Computed values

With PBEsol, we obtain for the band of the skeletal bend at C bonded to Mo and O (mixed with the skeletal bend at Mo bonded to three Al and five C; the 4th highest in wavenumber of 4 such; one mode per cell) at the reacting site after the step Mo(CO)6 → Mo(CO)5* + CO* on clean Al(111) (slab model with a cell area of 1.1 nm²) (remark: such values missed their lab check in r2SCAN+rVV10; the product may have lower forms) a harmonic wavenumber of 337 cm⁻¹.
With HSE06 ΔSCF on r2SCAN geometries, we obtain for a Ga atom (neighbours O at 1.83, 1.84 and 1.92 Å; H at 1.60 Å; nearest metal Ga at 3.06 Å; 1.6 Å from the defect) at an O vacancy holding two H (charge +2; as one H on metal and a hydroxyl; the missing O was bonded to 3 Ga; nearest metals Ga at 1.9 Å, Ga at 2.3 Å, Ga at 2.5 Å, Ga at 2.7 Å and Ga at 2.9 Å) in amorphous Ga2O3 (remark: not checked against measurements; a learned potential made the glass; without the cell's charged background, about 0.2 eV higher per unit of positive charge) a Ga 2p BE shift vs. mean Ga BE of the defect-free film of -0.37 eV.